{"compound": "F2 O1 W1", "space_group": "I4/m", "system": "temperature: 300", "method": "Boltzmann equation in r2SCAN+U", "average frequency-normalised phonon broadening at 300 K at the r2SCAN+U level [%]": 2.3, "relative contribution of phonon coherences to the lattice thermal conductivity at 300 K (BTE, r2SCAN+U) [%]": 3.42}
{"compound": "Bi2 O2 Po1", "space_group": "I4/mmm", "method": "Meep, on r2SCAN", "WGP extinction ratio at 365 nm [dB]": 37.1, "WGP transmission T (λ = 365 nm) [%]": 63}
{"compound": "As4 Cu1 La1 Th2(100) surface", "space_group": "I-42d", "method": "r²SCAN", "remark": "may be polar", "γ_surf [J m⁻²]": 1.09}
{"compound": "ordered Cd0.5Zn0.5GeAs2(101) surface", "space_group": "I-4", "method": "r2SCAN+rVV10", "γ_surf [J m⁻²]": 0.86}